HSE06 predicts that Sn3Ge2Si in I-4m2 has a volume of 28.2 Å³/atom.

vdW-DF-cx predicts that Br4ClIZr2 in Pm, No. 6 has a volume of 29.8 Å³/atom.